Simulation summary

According to r2SCAN meta-GGA, AlIn3NPAs2 (Amm2) has a volume of 22.5 Å³ per atom.
According to PET-OMat-S+D3(BJ) (machine-learned potential), B2BrI5 (Pm) (at 2 GPa) has a volume of 31.4 Å³ per atom.